We ran rev-vdW-DF2 on Al(hfac)I2 adsorbed on Al/Cu-terminated η2-CuAl(001) (axes b < c < a) (hfac: hexafluoroacetylacetonate) and found that its nearest-neighbour I_ads–Al_surf distance is 2.82 Å, its nearest-neighbour O_ads–Al_surf distance is 1.96 Å, its nearest-neighbour C_ads–Al_surf distance is 2.22 Å, its largest Al-I bond length inside the adsorbate is 2.60 Å, its largest Al-O bond length inside the adsorbate is 1.85 Å and its largest O-C bond length inside the adsorbate is 1.48 Å.